First-principles data

Task: estimate the PBEsol+DMFT result for the (0001) face of rhombohedral PtNi2Ge4 (space group #166) (16.9 Å film).
Answer: largest persistent d-electron local moment in the paramagnet 0.038 μ_B, highest instantaneous on-site magnetic moment of the d electrons 0.994 μ_B and mass enhancement m*/m 1.080

Task: estimate the PBEsol+DMFT result for CaLa2RhS4O2 (space group P-1).
Answer: largest persistent d-electron local moment in the paramagnet 0.064 μ_B, highest instantaneous on-site magnetic moment of the d electrons 1.194 μ_B and mass enhancement m*/m 1.024

Task: estimate the PBEsol+DMFT result for Zn on the Ni site (Zn_Ni) in tetragonal ErNi2P2 (space group #139) (25% Zn).
Answer: largest persistent d-electron local moment in the paramagnet 0.041 μ_B and highest instantaneous on-site magnetic moment of the d electrons 0.951 μ_B

Q: What does PBEsol+DMFT give for trigonal MnCu3Al6 (space group #156)?
A: The largest persistent d-electron local moment in the paramagnet is 1.187 μ_B and the highest instantaneous on-site magnetic moment of the d electrons is 2.157 μ_B.

Task: estimate the PBEsol+DMFT result for CaRhAl5 (space group P4/mmm).
Answer: largest persistent d-electron local moment in the paramagnet 0.043 μ_B and highest instantaneous on-site magnetic moment of the d electrons 1.096 μ_B

Q: What does PBEsol+DMFT give for MnPd2Sn (space group Fm-3m)?
A: The largest persistent d-electron local moment in the paramagnet is 3.941 μ_B and the highest instantaneous on-site magnetic moment of the d electrons is 4.021 μ_B.

Q: What does PBEsol+DMFT give for a neutral Zn antisite on the S site (Zn_S) (next to 3 Cr and 1 Zn) in tetragonal Cr4ZnGaS8 (space group #119) (28-atom cell)?
A: The largest persistent d-electron local moment in the paramagnet is 3.751 μ_B and the highest instantaneous on-site magnetic moment of the d electrons is 3.892 μ_B.

Task: estimate the PBEsol+DMFT result for Ta substituting for Co in Co2B (space group I4/mcm) (1 in 16).
Answer: largest persistent d-electron local moment in the paramagnet 0.633 μ_B and highest instantaneous on-site magnetic moment of the d electrons 1.555 μ_B

Task: estimate the PBEsol+DMFT result for the (100) face of tetragonal LaRhNiSi2 (space group #119) (8.1 Å film).
Answer: largest persistent d-electron local moment in the paramagnet 0.070 μ_B, highest instantaneous on-site magnetic moment of the d electrons 1.161 μ_B and mass enhancement m*/m 1.098

Task: estimate the PBEsol+DMFT result for γ-Nb4N3 (space group #139).
Answer: largest persistent d-electron local moment in the paramagnet 0.095 μ_B and highest instantaneous on-site magnetic moment of the d electrons 1.629 μ_B

Q: What does PBEsol+DMFT give for neutral interstitial H (H_i) in orthorhombic Mn2FePdNi8 (space group #38) (24-atom cell)?
A: The largest persistent d-electron local moment in the paramagnet is 3.632 μ_B and the highest instantaneous on-site magnetic moment of the d electrons is 3.773 μ_B.

Task: estimate the PBEsol+DMFT result for the (100) face of tetragonal ZrNbGa (space group #129) (3.8 Å film).
Answer: largest persistent d-electron local moment in the paramagnet 0.116 μ_B, highest instantaneous on-site magnetic moment of the d electrons 1.772 μ_B and mass enhancement m*/m 1.039

Task: estimate the PBEsol+DMFT result for the (100) face of orthorhombic TaNiP (space group #62) (12.1 Å film).
Answer: largest persistent d-electron local moment in the paramagnet 0.064 μ_B, highest instantaneous on-site magnetic moment of the d electrons 1.000 μ_B and mass enhancement m*/m 1.103

Q: What does PBEsol+DMFT give for TiFeNiAl (space group F-43m)?
A: The largest persistent d-electron local moment in the paramagnet is 0.499 μ_B and the highest instantaneous on-site magnetic moment of the d electrons is 1.721 μ_B.

Q: What does PBEsol+DMFT give for the neutral O self-interstitial (O_i) in orthorhombic Pb2FeNbO6 (space group #38) (30-atom cell) (remark: not the ground state)?
A: The largest persistent d-electron local moment in the paramagnet is 4.282 μ_B and the highest instantaneous on-site magnetic moment of the d electrons is 4.370 μ_B.

Q: What does PBEsol+DMFT give for MnTiF6 (space group Fm-3m)?
A: The largest persistent d-electron local moment in the paramagnet is 4.897 μ_B and the highest instantaneous on-site magnetic moment of the d electrons is 4.908 μ_B.

Q: What does PBEsol+DMFT give for neutral interstitial Cu (Cu_i) in trigonal Mn2GeI6 (space group #162) (27-atom cell) (remark: not the ground state)?
A: The largest persistent d-electron local moment in the paramagnet is 4.875 μ_B and the highest instantaneous on-site magnetic moment of the d electrons is 4.888 μ_B.

Q: What does PBEsol+DMFT give for Mo5WFe2S8 (space group P1)?
A: The largest persistent d-electron local moment in the paramagnet is 3.016 μ_B and the highest instantaneous on-site magnetic moment of the d electrons is 3.114 μ_B.

Q: What does PBEsol+DMFT give for the (10-10) face of trigonal Ru3Ir2Co (space group #164) (4.6 Å film)?
A: The largest persistent d-electron local moment in the paramagnet is 0.908 μ_B, the highest instantaneous on-site magnetic moment of the d electrons is 1.692 μ_B and the mass enhancement m*/m is 1.606.

Task: estimate the PBEsol+DMFT result for orthorhombic Cu2NiO3 (space group #59) (remark: not the ground state).
Answer: largest persistent d-electron local moment in the paramagnet 1.863 μ_B and highest instantaneous on-site magnetic moment of the d electrons 1.898 μ_B

Q: What does PBEsol+DMFT give for tetragonal MnCo7 (space group #123)?
A: The largest persistent d-electron local moment in the paramagnet is 1.781 μ_B and the highest instantaneous on-site magnetic moment of the d electrons is 2.642 μ_B.

Task: estimate the PBEsol+DMFT result for the (10-10) surface of Sc3NiAl3Si2 (space group P-62m) (5.7 Å film).
Answer: largest persistent d-electron local moment in the paramagnet 0.032 μ_B, highest instantaneous on-site magnetic moment of the d electrons 0.985 μ_B and mass enhancement m*/m 1.030

Task: estimate the PBEsol+DMFT result for a Ge substitutional (Ge_Co) in hcp Co (4.17% Ge).
Answer: largest persistent d-electron local moment in the paramagnet 0.658 μ_B and highest instantaneous on-site magnetic moment of the d electrons 1.588 μ_B

Q: What does PBEsol+DMFT give for a neutral Te interstitial in W2MoVTe8 (space group Imm2) (24-atom cell)?
A: The largest persistent d-electron local moment in the paramagnet is 0.607 μ_B and the highest instantaneous on-site magnetic moment of the d electrons is 2.037 μ_B.